DFT results

HfTiGe2 (Cmmm, No. 65), at 5 GPa by r2SCAN meta-GGA (remark: doubtful) => average electron speed at the Fermi level 4.521 10⁵ m/s
AlScTa2O8 (P2), +3% uniaxial strain along [001] by DFT (PBE) => calculated lowest direct band-gap energy E_dir 3.658 eV
Zr2SrBaO6 (Fm-3m, No. 225), +3.38% shear strain between [110] and [001] by DFT (PBEsol) => calculated band-gap energy 3.06 eV
ScGa2AlN4 (P-42m) by DFT (PBEsol) => orientationally averaged effective hole mass (harmonic average) 1.618 m_0, GH 74.30 GPa, Young's modulus E in the Hill approximation 195.4 GPa, C11 238.0 GPa, C12 149.8 GPa
Zn7MgSe8 (Pm, No. 6) by DFT (PBEsol) => calculated density 5.046 g/cc, mean NN distance 2.449 Å, lattice constant a 6.944 Å, lattice constant b 4.008 Å, cell length c 13.17 Å, angle between the a and c axes of the conventional cell 90.02 °
ReMoO5 (Cc) by r2SCAN meta-GGA (remark: doubtful: the average over energy may be far from the value at the Fermi level itself, and can even change the other way) => near-Fermi-level density of states (DOS, window half-width ≈ 0.4 eV) 0.346 states/eV per atom
Na2VAlO4 (C2/m), no spin by DFT-LDA => near-Fermi-level density of states (DOS, window half-width ≈ 0.4 eV) 0.568 states/eV per atom
TaNbP2 (Pc), -1% biaxial strain in the (001) plane by DFT (PBEsol) => d_max from Ta to its first coordination shell 2.512 Å, strain along the (001) plane normal 0.957 %